According to HSE06 on r2SCAN geometries, an O atom (bonded to 4 Zn; 3.71 Å from the defect) at interstitial H (charge -1; as a hydroxyl; nearest metals Zn at 2.3 Å, Zn at 2.3 Å, Zn at 2.5 Å, Zn at 2.5 Å and In at 2.6 Å) in amorphous In-Zn mixed oxide with a molar In-to-Zn ratio of 1:5 (remark: such values missed their lab check; a learned potential made the glass; it may ionize in a larger cell; metals trap two of the electrons, and in HSE06 such forms are almost never as stable as charge +1) has a ¹⁷O QCC (C_Q) of 1.74 MHz. According to HSE06-D3(BJ)//r2SCAN+rVV10 with a ωB97M-V cluster correction, the etch step Cl2(g) → Cl (on the site's neighbour Si) + Cl (on the site's own Si), with the surface's Si-Si parted (the first reaction of Cl2 near the Si-Si back bond of (*Si)(*SiH)2SiH) on Si(110) with a monolayer of H (one on each outermost Si atom) (1.25 nm² cell) (remark: not checked against measurements) has an adsorption energy of the pre-reaction complex (negative if exothermic) of -0.14 eV and an energy of the product state with respect to the non-interacting reactants of -2.72 eV. At the PBE0-D3(BJ) on r2SCAN+rVV10 geometries level, the reaction La-O + H2 → La-H + H-O of one molecule with one La-O bond in amorphous phase of La2Si2O7 (at one 2.36 Å bond picked for a low transition state and for a low product, with the attacked La bonded to 7 O, and the leaving O to 3 La at angles of 109° and 110° to the bond) (remark: a learned potential made the glass) shows a calculated gamma-point energy gap of the simulation cell before exposure to the molecule of 6.59 eV and a calculated Eg(Γ) of the cell in the reactant complex of 6.76 eV. At the HISS level, F on O's site next to Lu on Hf's site in monoclinic HfO2 (P21/c) (on the O site with 3 Hf neighbours at a mean 2.08 Å, net spin 1 μB at charge +1 and 0 μB at charge 0) shows an offset ΔQ of the potential energy curve minima for charge states +1 and 0 of 3.69 amu^½ Å and a peak atomic displacement for the +1/0 charge-state pair of 0.18 angstrom.